Calculated properties

| compound | system | functional | remark | result |
|---|---|---|---|---|
| Q³ α-cristobalite SiO2(101) surface (4.9 SiOH nm⁻²) | band of the O-H stretch of weakly hydrogen-bonded OH bonded to Si (one mode per cell) at the reacting site after the step Mo(CO)6 → Mo(CO)5* + CO, 1.6 nm² per periodic cell | r2SCAN+rVV10 | the product may have lower forms | avg. bond length (stretching bonds) 0.962 Å; Cartesian harmonic force constant k coupling the two atoms along their bond 49.4 eV/Å²; H-bond length d(H···O) 2.44 Å |
| H/Si(110) (H-capped everywhere but the reacting site) | band of the Si-H stretch of SiH bonded to three Si (2 modes per cell) at the reacting site after the step Cl* + H* → HCl(g) (at two bonded surface atoms (Ge-Cl and Ge-H)), 1.3 nm² per periodic cell | DFT (PBEsol) | the product may have lower forms | avg. bond length (stretching bonds) 1.510 Å |
| β-Si3N4(0001) with 6.0 NH2 and 6.0 NH per nm² | band of the symmetric N-C stretch of CH3 bonded to N (mixed with the rock of CH3 bonded to N; 3 modes per cell) at the reacting site after the step N-H* + Hf(NMe2)4 → N-Hf(NMe2)3* + HNMe2, 1.5 nm² cell | DFT (PBEsol) | the product may have lower forms | avg. bond length (stretching bonds) 1.445 Å |